Computed values

* BaMg2Bi2 (P-3m1), carriers: holes: HSE06 with spin-orbit coupling where it matters, at 300 K m*_DOS,h (HSE06) 0.22 m_e
* Fe12Rh (R-3), (52-70) facet: r2SCAN work function φ 4.78 eV
* langasite-type Ca3Ga3TaSi2O14: r²SCAN+rVV10 theoretical electronic band gap 4.77 eV
* BeZnSi2As4 (I-4), point defect Bi_Si: the study of a defect in HSE06 (with r²SCAN's lattice and size correction) HSE06 donor charge transition level below the conduction band minimum 0.88 eV, HSE06 defect acceptor level above the VBM 1.36 eV, distance of the deepest charge transition level from the closer band edge, calculated with HSE06 0.88 eV
* Ca3Ga2N4 (C2/c): G0W0 with spin-orbit coupling theoretical electronic band gap 3.48 eV
* LiTa5Ru6 (Immm), (112) surface: r2SCAN work function φ 4.11 eV
* 2-MnP4: r²SCAN+rVV10 ΔE_f -0.38 eV/atom
* Bi3InS6 (P2_1/m), elements: metals: r²SCAN+rVV10 formation energy of the most stable exchange antisite pair -0.11 eV
* wolframite-type MgMoO4 (P2/c): r2SCAN mass per unit volume 4.69 g/cm^3, decomposition energy (negative if stable) 6 meV per atom, cohesion energy 5.60 eV/atom
* Be2SnSiAs4 (I-4): HSE06 with spin-orbit coupling where it matters, at 300 K m*_DOS,h (HSE06) 0.28 m_e
* La2CuAl7 (I4/mmm): r2SCAN theoretical electronic band gap 0.00 eV
* Cu7Si2 (P-3m1): r2SCAN mass per unit volume 7.93 g/cm^3, decomposition energy (negative if stable) 57 meV per atom, cohesion energy 4.09 eV/atom, DOS(E_F) 0.24 per eV per atom